{"formula": "RhF2* → RhF* + F* on Al/Rh-terminated RhAl(110)", "xc": "r2SCAN+rVV10//rev-vdW-DF2", "remark": "the same calculation in rev-vdW-DF2 missed its lab check; further bonds break past the saddle", "forward barrier Ea,fwd, referenced to the adsorbed reactant [eV]": 0.61}
{"formula": "dissociation of adsorbed RhCl(CO) into adsorbed Rh(CO) and Cl on Rh(211)", "xc": "r2SCAN+rVV10//rev-vdW-DF2", "remark": "the same calculation in rev-vdW-DF2 missed its lab check; the slab's lower magnetic state isn't used", "forward barrier Ea,fwd, referenced to the adsorbed reactant [eV]": 0.26}
{"formula": "dissociation of adsorbed CCHCH2CCCH2CH2CO into adsorbed CCHCHCCCH2CH2CO and H on Ir(211)", "xc": "RPBE//rev-vdW-DF2", "forward barrier Ea,fwd, referenced to the adsorbed reactant [eV]": 0.88}
{"formula": "CHC* → C2* + H* on the Si-terminated NbSi2(10-12) surface", "xc": "RPBE//rev-vdW-DF2", "forward barrier Ea,fwd, referenced to the adsorbed reactant [eV]": 1.72}
{"formula": "CH3NH2_ads → CH2NH2_ads + H_ads step on the Ru/Si-terminated surface of CsCl-type RuSi(110)", "xc": "r2SCAN+rVV10//rev-vdW-DF2", "remark": "the same calculation in rev-vdW-DF2 missed its lab check", "forward barrier Ea,fwd, referenced to the adsorbed reactant [eV]": 1.27, "TS energy vs. gas-phase reactant [eV]": -0.01}
{"formula": "Ti(NH2)F* → Ti(NH2)* + F* on N/Ti-terminated TiN(100)", "xc": "optB88-vdW//rev-vdW-DF2", "remark": "the same calculation in rev-vdW-DF2 missed its lab check", "forward barrier Ea,fwd, referenced to the adsorbed reactant [eV]": 1.92}
{"formula": "elementary step CH3C(ads) → CH3(ads) + C(ads) on tetragonal MoSi2(112) with Si termination", "xc": "rev-vdW-DF2", "remark": "this method missed its lab check", "forward barrier Ea,fwd, referenced to the adsorbed reactant [eV]": 2.40}
{"formula": "cyclo[CH(SiH)CHCHCHCH]* ⟶ (Cp)* + SiH* on Mo3Si(110) with Si termination", "xc": "RPBE//rev-vdW-DF2", "forward barrier Ea,fwd, referenced to the adsorbed reactant [eV]": 0.88}
{"formula": "the reaction TiI* → Ti* + I* on Si-terminated C49-TiSi2(021) (axes a < c < b)", "xc": "rev-vdW-DF2", "remark": "this method missed its lab check; the surface itself rearranges", "forward barrier Ea,fwd, referenced to the adsorbed reactant [eV]": 0.76}
{"formula": "bond scission of adsorbed CH2CO that gives CH2* and CO* on the Si-terminated (111) surface of CoSi2", "xc": "r2SCAN+rVV10//rev-vdW-DF2", "remark": "the same calculation in rev-vdW-DF2 missed its lab check", "forward barrier Ea,fwd, referenced to the adsorbed reactant [eV]": 1.14, "TS energy vs. gas-phase reactant [eV]": -0.88}
{"formula": "AlH2(CH3)* fragmentation step giving AlH2* + CH3* on a θ-CuAl2(001) slab terminated by Al", "xc": "rev-vdW-DF2", "remark": "this method missed its lab check", "forward barrier Ea,fwd, referenced to the adsorbed reactant [eV]": 0.50, "TS energy vs. gas-phase reactant [eV]": -1.39}
{"formula": "SiHI2* → SiHI* + I* on the Si-terminated NiSi2(111) surface", "xc": "rev-vdW-DF2", "remark": "this method missed its lab check", "forward barrier Ea,fwd, referenced to the adsorbed reactant [eV]": 0.51}